At the PBEsol level, the (100) facet of LaRh$_2$Si$_2$N (I4/mmm, No. 139) (4.0 Å film) shows a surface energy σ of 1.76 J/m2.
According to r2SCAN, the (110) facet of Ti$_2$FeCoSb$_2$ (I-42d, No. 122) (4.1 Å film) has a magnetic moment per atom of 0.17 μB/atom.
At the OFR2 level, Sr$_2$PdO$_4$ (Pbam, No. 55) shows a computed direct band gap of 0.949 eV.
At the rVV10 level, a 2D sheet of Zr$_2$TaSe$_5$Te (Cm, No. 8) (2 layers) (remark: doubtful) shows a work function of 5.08 eV.
According to HISS, Zr3IrGa5 (P-62m) has a computed band gap of 0.00 eV.
According to rev-vdW-DF2, Ti$_2$SnS$_6$ (P-31m, No. 162) has a near-Fermi-level density of states (DOS, window half-width ≈ 0.4 eV) of 0.231 states/eV per atom, a largest normal-mode wavenumber at the simulation cell's Brillouin-zone center of 353.4 cm^-1 and an enthalpy of mixing ΔH$_{mix}$ from the P-3m1 end members SnS$_2$ and TiS$_2$ of 75.45 meV per atom.
At the PBEsol level, $\mathrm{Ge_{Bi}}$ (8-fold site) in CuHf$_2$Bi$_3$ (P-4m2, No. 115) (1 in 12) shows a near-Fermi-level density of states (DOS, window half-width ≈ 0.4 eV) of 0.602 states/eV per atom.
According to PBEsol, the (110) facet of FeZn (P4/mmm, No. 123) (10.7 Å film) has a surface energy σ of 1.93 J/m2.
At the HISS+SOC level, the (110) facet of MgCdS$_2$ (Pmc2$_1$, No. 26) (14.1 Å film) shows an ionization energy of 7.20 eV.
At the HSE06 level, Mg$_2$GaAl$_3$O$_8$ (R3m, No. 160) shows a formation energy from the elements of -2.92 eV per atom.
According to PBEsol, $\mathrm{Pt_{Au}}$ in B11 TiAu (1 in 16) has an energy of substitution of -0.65 eV.
According to PBEsol, PdCu2In (P4/mmm) has a near-Fermi-level density of states (DOS, window half-width ≈ 0.4 eV) of 0.366 states/eV per atom.